Computed values

At the r2SCAN level, TaNb2Cr4Mo (Pmmm, orthorhombic) shows a Debye temperature from elastic wave velocities of 393.7 K. According to GFN1-xTB (tight binding), Ga4Al4P5As3 (Pmm2) has a Debye temperature from elastic wave velocities of 352.9 K.